DFT results

Crystal & System & Theory & Remark & Result \\
\hline
SiOCH, modeled as methylated amorphous SiO$_{2}$ with 2.8 Si-CH$_{3}$ and 1.4 OH per nm² & butylphosphonic acid adsorbed, at a gas pressure of 10 Pa, in a 1.45 nm² simulation cell & transition-state theory on optB88-vdW//r²SCAN+rVV10 & not checked against measurements; one patch of a glass that a learned potential made; the slab may have a lower form & log10 of the equilibrium fractional coverage of the molecular (non-dissociated) precursor state at 250 °C, ignoring its reactions -2.3 \\
a-HfO$_{2}$ (6.7 OH/nm²) & Mo(C6H6)2 adsorbed, at a gas pressure of 10 Pa, in a 1.19 nm² simulation cell & transition-state theory on optB88-vdW//r²SCAN+rVV10 & not checked against measurements; a structure isn't fully relaxed; one patch of a glass that a learned potential made & log10 of the equilibrium fractional coverage of the molecular (non-dissociated) precursor state at 250 °C, ignoring its reactions -1.5 \\
hydroxylated monoclinic ZrO2(-111), with 4.5 bridging OH per nm² & MoCl5 adsorbed on a full inhibitor layer of aniline (bound by aniline + OH* → C6H6N* + H2O; 2.3 per nm²), less one molecule per cell,, 1.33 nm² cell, gas at 10 Pa & transition-state theory on rev-vdW-DF2//r²SCAN+rVV10 & not checked against measurements; with estimated vibrations & log10 of the equilibrium fractional coverage of the molecular (non-dissociated) precursor state at 400 °C, ignoring its reactions -0.1 \\
a-Al$_{2}$O$_{3}$ (7.2 OH/nm²) & isopropoxodimethylaluminium adsorbed on a full inhibitor layer of acetylacetone (enol) (bound by Hacac + OH* → C5H7O2* + H2O; 3.6 per nm²), less one molecule per cell,, at a gas pressure of 10 Pa, in a 1.11 nm² simulation cell & transition-state theory on HSE06-D3(BJ)//r²SCAN+rVV10 & not checked against measurements; a better pose may have been missed; one patch of a glass that a learned potential made; the slab has a lower form; with estimated vibrations & log10 of the equilibrium fractional coverage of the molecular (non-dissociated) precursor state at 250 °C, ignoring its reactions -4.9 \\
amorphous Si$_{3}$N$_{4}$ with surface densities of 4.3 NH$_{2}$ and 4.3 NH per nm² & HfCl4 adsorbed on a full inhibitor layer of butanal (bound by butanal → C4H8O*; 0.9 per nm²), at a gas pressure of 10 Pa, in a 1.16 nm² simulation cell & transition-state theory on HSE06-D3(BJ)//r²SCAN+rVV10 & not checked against measurements; one patch of a glass that a learned potential made; the slab has a lower form; with estimated vibrations & log10 of the equilibrium fractional coverage of the molecular (non-dissociated) precursor state at 250 °C, ignoring its reactions 0.0 \\
amorphous TiO2 with 4.1 OH per nm² & aniline adsorbed, 1.46 nm² cell, gas at 10 Pa & transition-state theory on HSE06-D3(BJ)//r²SCAN+rVV10 & not checked against measurements; one patch of a glass that a learned potential made & log10 of the equilibrium fractional coverage of the molecular (non-dissociated) precursor state at 250 °C, ignoring its reactions -0.9 \\
Cu (111), bare & HfCl4 adsorbed on a full inhibitor layer of diethyl sulfide (bound by Et2S → C4H9S* + ½ H2; 2.7 per nm²), less one molecule per cell,, at a gas pressure of 10 Pa, in a 1.48 nm² simulation cell & transition-state theory on rev-vdW-DF2//r²SCAN+rVV10 & not checked against measurements; with estimated vibrations & log10 of the equilibrium fractional coverage of the molecular (non-dissociated) precursor state at 250 °C, ignoring its reactions -2.8 \\
amorphous Ta2O5 with 4.7 OH per nm² & bis(ethylcyclopentadienyl)ruthenium adsorbed on a full inhibitor layer of trimethoxy(propyl)silane (bound by Si(nPr)(OMe)3 + H* → SiC5H13O2* + CH4O; 1.6 per nm²), less one molecule per cell,, 1.27 nm² cell, gas at 10 Pa & transition-state theory on ωB97M-V//r²SCAN+rVV10 & not checked against measurements; one patch of a glass that a learned potential made; the slab has a lower form; with estimated vibrations & log10 of the equilibrium fractional coverage of the molecular (non-dissociated) precursor state at 250 °C, ignoring its reactions -3.6 \\
bare W(110) & ethanol adsorbed, 1.13 nm² cell, gas at 10 Pa & transition-state theory on r²SCAN+rVV10 & - & log10 of the equilibrium fractional coverage of the molecular (non-dissociated) precursor state at 250 °C, ignoring its reactions -1.8 \\
Ru (0001), bare & bis(2,4-dimethylpentadienyl)ruthenium adsorbed on a full inhibitor layer of acetic acid (bound by AcOH → C2H3O2* + ½ H2; 7.6 per nm²), at a gas pressure of 10 Pa, in a 1.57 nm² simulation cell & transition-state theory on r²SCAN+rVV10 & not checked against measurements; with estimated vibrations & log10 of the equilibrium fractional coverage of the molecular (non-dissociated) precursor state at 250 °C, ignoring its reactions -10.8 \\
bare TiN(100) & bis(dimethylamino)dimethylsilane adsorbed, 1.16 nm² cell, gas at 10 Pa & transition-state theory on rev-vdW-DF2//r²SCAN+rVV10 & not checked against measurements & log10 of the equilibrium fractional coverage of the molecular (non-dissociated) precursor state at 250 °C, ignoring its reactions -6.0 \\
Mo (110), bare & Mo(CO)6 adsorbed on a full inhibitor layer of benzotriazole (bound by benzotriazole → C6H5N3*; 2.0 per nm²), at a gas pressure of 10 Pa, in a 1.54 nm² simulation cell & transition-state theory on r²SCAN+rVV10 & not checked against measurements; with estimated vibrations & log10 of the equilibrium fractional coverage of the molecular (non-dissociated) precursor state at 250 °C, ignoring its reactions -7.3 \\
silicon (100)-(2×1) surface in which every dimer carries one OH group and one hydrogen atom (OH always on the same side of the row) & butanethiol adsorbed, at a gas pressure of 10 Pa, in a 1.18 nm² simulation cell & transition-state theory on ωB97M-V//r²SCAN+rVV10 & not checked against measurements & log10 of the equilibrium fractional coverage of the molecular (non-dissociated) precursor state at 250 °C, ignoring its reactions -8.3 \\
Cu$_{2}$O(100) with 5.6 bridging OH/nm² (model of native copper oxide) & H2 adsorbed on a full inhibitor layer of 3-hexyne (bound by hexyne + H* → C6H11*; 2.8 per nm²), at a gas pressure of 10 Pa, in a 1.43 nm² simulation cell & transition-state theory on optB88-vdW//r²SCAN+rVV10 & r2SCAN+rVV10 missed its lab check on layers' densities and losses & log10 of the equilibrium fractional coverage of the molecular (non-dissociated) precursor state at 250 °C, ignoring its reactions -7.9 \\
clean C54-TiSi$_{2}$(001) & HfCl4 adsorbed on a full inhibitor layer of acetylacetone (enol) (bound by Hacac → C5H7O2* + H*; 2.6 per nm²), less one molecule per cell,, at a gas pressure of 10 Pa, in a 1.57 nm² simulation cell & transition-state theory on rev-vdW-DF2//r²SCAN+rVV10 & not checked against measurements; the slab has a lower form; with estimated vibrations & log10 of the equilibrium fractional coverage of the molecular (non-dissociated) precursor state at 250 °C, ignoring its reactions 0.0 \\